Computed values

Formula & Space group & Method & Formation energy per atom [eV per atom] \\
\hline
rhombohedral In3Au8Ca & R3m & DFT (r2SCAN) & -0.3 \\
Hf2TiNiPd3As4 & Pm & DFT (r2SCAN) & -0.8 \\
orthorhombic MoScSi & Pnma & DFT (r2SCAN) & -0.7 \\
tetragonal CuPt9Co2 & P4/mmm & DFT (r2SCAN) & -0.1 \\
BaCuCmO2(BO3) & P4bm & DFT (r2SCAN) & -2.7 \\
monoclinic InCuSrS3 & P21/m & DFT (r2SCAN) & -1.2 \\
AgPdTe4 & C2/m & r²SCAN+rVV10 & -0.2 \\
orthorhombic InYbBr3 & Cmcm & r²SCAN+rVV10 & -1.6 \\